Calculated properties

formula; case; functional; remark; result
Ru(0001)-(2×2) with 0.25 ML of O in hcp sites; "C atom (bonded to 3 H and N; one of 2 alike) of intact adsorbed SiH3(NMe2), coverage 0.99 per nm²"; RPBE ΔSCF on r²SCAN+rVV10 geometries; "its lab check passed, but had no case like this; at best metastable, as a reacted form is lower"; C 1s binding energy (referenced to the Fermi level, calibrated to one measured line) 285.36 eV
α-Al2O3(0001) (hydroxylated, bridging OH: 15.3 nm⁻²); "band of the C-H stretch of CH bonded to two C (the higher in wavenumber of 2 such; one mode per cell) at the reacting site after the step O-H* + Hf(MeCp)2Me(OMe) → O-Hf(MeCp)2(OMe)* + CH4, 1.4 nm² cell"; DFT (PBEsol); "not checked against measurements; the product may have lower forms"; absolute IR intensity A per cell (E-field perpendicular to the surface) 7.3 km/mol